DFT results

At the HSE06 on r2SCAN geometries level, a Zn atom (bonded to 4 O; 2.66 Å from the defect) at interstitial H (charge +1; as a hydroxyl; nearest metals Zn at 2.3 Å, In at 2.5 Å, Zn at 2.7 Å, Zn at 2.7 Å and Zn at 2.8 Å) in indium zinc oxide (amorphous, 1 In per 3 Zn) (remark: such values missed their lab check; a learned potential made the glass; includes a lasting rearrangement of the glass; the sign means little, as η is near 1) shows a quadrupole coupling C_Q of ⁶⁷Zn of -19.3 MHz. According to r2SCAN, a Zn atom (bonded to 4 O; 3.88 Å from the defect) at an O vacancy (charge 0; the missing O was bonded to 4 In; nearest metals In at 1.7 Å, In at 1.9 Å, In at 2.4 Å, In at 2.7 Å and In at 3.6 Å) in non-crystalline In–Ga–Zn oxide with [In]:[Ga]:[Zn] = 2:1:1 (remark: such values missed their lab check; a learned potential made the glass) has a quadrupole coupling C_Q of ⁶⁷Zn of -14.7 MHz and a field-gradient asymmetry η of 0.66. According to r2SCAN, a Zn atom (bonded to 6 O at 2.02 to 2.36 Å) in non-crystalline InGaZnO4 (quenched structure 5, no defects) (remark: such values missed their lab check; a learned potential made the glass) has a quadrupole coupling C_Q of ⁶⁷Zn of 16.0 MHz and a field-gradient asymmetry η of 0.39. At the LAK on r2SCAN geometries level, a Zn atom (bonded to 4 O; 3.28 Å from the defect) at an O vacancy (charge 0; the missing O was bonded to 1 Ga and 3 Zn; nearest metals Ga at 1.6 Å, Zn at 1.6 Å, Zn at 1.9 Å, Zn at 2.5 Å and Zn at 3.3 Å) in non-crystalline In–Ga–Zn oxide with [In]:[Ga]:[Zn] = 1:3:6 (remark: such values missed their lab check; a learned potential made the glass) shows a quadrupole coupling C_Q of ⁶⁷Zn of -14.1 MHz. According to LAK on r2SCAN geometries, a Zn atom (bonded to 4 O; 3.30 Å from the defect) at an O vacancy (charge 0; the missing O was bonded to 3 In and 1 Zn; nearest metals In at 1.5 Å, Zn at 1.8 Å, In at 2.3 Å, In at 2.9 Å and Zn at 3.3 Å) in amorphous In-Ga-Zn oxide (In:Ga:Zn = 5:1:6) (remark: such values missed their lab check; a learned potential made the glass) has a quadrupole coupling C_Q of ⁶⁷Zn of 18.8 MHz. According to r2SCAN, a Zn atom (neighbours O at 2.01, 2.01, 2.09, 2.10 and 2.21 Å; nearest metal Ga at 2.88 Å; 2.74 Å from the defect) at an O vacancy (charge +2; the missing O was bonded to 2 In and 1 Zn; nearest metals In at 2.2 Å, In at 2.5 Å, Zn at 2.7 Å, Ga at 3.4 Å and Ga at 3.5 Å) in non-crystalline In–Ga–Zn oxide with [In]:[Ga]:[Zn] = 1:3:2 (remark: such values missed their lab check; a learned potential made the glass; includes a lasting rearrangement of the glass) has a quadrupole coupling C_Q of ⁶⁷Zn of 29.6 MHz and a field-gradient asymmetry η of 0.07. At the LAK on r2SCAN geometries level, a Zn atom (bonded to 4 O; 3.35 Å from the defect) at an O vacancy holding one H (charge -1; as H on metal; the missing O was bonded to 4 Zn; nearest metals Zn at 1.4 Å, Zn at 1.6 Å, Zn at 1.8 Å, Zn at 2.2 Å and Zn at 3.6 Å) in gallium zinc oxide (amorphous, 1 Ga per 5 Zn) (remark: such values missed their lab check; a learned potential made the glass; metals trap two of the electrons, and in HSE06 such forms are almost never as stable as charge +1) shows a quadrupole coupling C_Q of ⁶⁷Zn of 31.4 MHz. At the r2SCAN with semicore states level, a Zn atom (bonded to 4 O at 1.96 to 2.07 Å) in non-crystalline In–Ga–Zn oxide with [In]:[Ga]:[Zn] = 1:1:4 (quenched structure 1, no defects) (remark: such values missed their lab check; a learned potential made the glass) shows a quadrupole coupling C_Q of ⁶⁷Zn of 31.8 MHz. According to HSE06 on r2SCAN geometries, a Zn atom (bonded to 4 O; 2.55 Å from the defect) at an O vacancy holding two H (charge +2; as one H on metal and a hydroxyl; the missing O was bonded to 3 In and 1 Ga; nearest metals Ga at 1.8 Å, In at 2.3 Å, In at 2.3 Å, In at 2.3 Å and In at 3.5 Å) in amorphous In-Ga-Zn oxide (In:Ga:Zn = 5:1:3) (remark: such values missed their lab check; a learned potential made the glass) has a quadrupole coupling C_Q of ⁶⁷Zn of 36.7 MHz. According to HSE06 on r2SCAN geometries, a Zn atom (bonded to 4 O at 1.96 to 2.08 Å) in non-crystalline In–Ga–Zn oxide with [In]:[Ga]:[Zn] = 2:1:3 (quenched structure 1, no defects) (remark: such values missed their lab check; a learned potential made the glass; the sign means little, as η is near 1) has a quadrupole coupling C_Q of ⁶⁷Zn of 18.9 MHz. According to LAK on r2SCAN geometries, a Zn atom (bonded to 4 O; 2.58 Å from the defect) at interstitial H (charge -1; as a hydroxyl; nearest metals Zn at 2.3 Å, Zn at 2.5 Å, Zn at 2.6 Å, In at 2.9 Å and Zn at 2.9 Å) in non-crystalline In–Ga–Zn oxide with [In]:[Ga]:[Zn] = 1:1:2 (remark: such values missed their lab check; a learned potential made the glass; it may ionize in a larger cell; metals trap two of the electrons, and in HSE06 such forms are almost never as stable as charge +1; includes a lasting rearrangement of the glass) has a quadrupole coupling C_Q of ⁶⁷Zn of -30.6 MHz. At the HSE06 on r2SCAN geometries level, a Zn atom (bonded to 5 O; 3.61 Å from the defect) at interstitial H (charge +1; as a hydroxyl; nearest metals Ga at 2.2 Å, Ga at 2.3 Å, Ga at 2.6 Å, Ga at 2.8 Å and Ga at 3.4 Å) in gallium zinc oxide (amorphous, 2 Ga per 1 Zn) (remark: such values missed their lab check; a learned potential made the glass) shows a quadrupole coupling C_Q of ⁶⁷Zn of 24.0 MHz.